ZnPtAs in F-43m, #216 by AM05 -> incompressibility 135 GPa
InAlGe2 in P4/mmm by HSE06 -> calculated electronic band gap 0.00 eV
H4SnNCl3 in R3, #146, P = 1.5 GPa by HSE06+D3 (remark: without LO-TO splitting) -> highest phonon wavenumber at q = 0 (without LO–TO splitting) 3457 1/cm
Al2AgCu5 in P4/mmm, #123 by LDA (VWN) -> DOS near E_F (about ±0.2 eV) 0.302 states/eV per atom
Li6SbAs in P-6m2, #187, superlattice with 1/1 periodicity by WC -> directionally averaged hole effective mass (harmonic mean) 0.408 m_0
AlPS4 in I-4 by r2SCAN+rVV10 (remark: doubtful) -> directionally averaged hole effective mass (harmonic mean) 0.925 m_0
K2FeGeTe4 in I-42m, #121, +0.5% axial strain in the [001] direction by SevenNet-l3i5+D3(BJ) (machine-learned potential) -> volume per atom 30.7 Å³/atom
Y4ZrTa3As4 in C2/m, #12 by r2SCAN -> highest Γ-point phonon frequency of the simulation cell 247.6 1/cm
Nb3V2Cr in Cmmm, +2.4% biaxial strain in the (001) plane by HSE06 -> volume per atom 15.6 Å³/atom
InGa3As2Sb2 in Amm2 by r2SCAN -> lattice parameter along the a axis 4.261 angstrom, b lattice parameter 8.486 angstrom, unit-cell parameter c 12.06 angstrom, mass per unit volume 5.464 g/cm³, average distance from each atom to its closest neighbor 2.556 angstrom, shortest Ga–neighbor distance in the first coordination shell 2.489 angstrom
Ba2Cu in P-3m1, #164 by HISS+SOC (remark: without LO-TO splitting) -> highest phonon wavenumber at q = 0 (without LO–TO splitting) 103 1/cm
La2Pt2Al in Immm, #71, lattice parameters set to La2Ni2Al values by r2SCAN -> average distance from each atom to its closest neighbor 2.740 angstrom, mean distance between the platinum site and the 10 closest atoms 2.900 angstrom